[HSE06] Si dangling bond (backed by two O and one Si) with added O near the interface of SiO2 on Si(110), 1.4 Å deep in a-SiO2, measured from interface 1 (remark: one site in one model; shallow levels aren't counted; a lower structure may be missing; the passivant also bonds to other atoms): stable charge state throughout the Si band gap = -1 e